First-principles data

Within rVV10, Sr3Bi2Se6 (R-3m) (-1.5% uniaxial strain along [1-100]) is found to have a theoretical E_g (direct) of 0.605 eV.